a Ge dangling bond bonded to two O atoms and one Ge atom near the interface between GeO2 and Ge(001) in model 2 (1.1 Å into the amorphous GeO2 from interface 1, total charge 0, reaction: Ge• + HCl → Ge-Cl + H) was studied in RPBE (remark: one path at one site in one model; the released atom ends up bonded, not free; may include a change elsewhere in the stack; not checked against measurements), where its saddle-point energy relative to the neutral dangling bond and HCl at infinite separation equals 1.35 eV.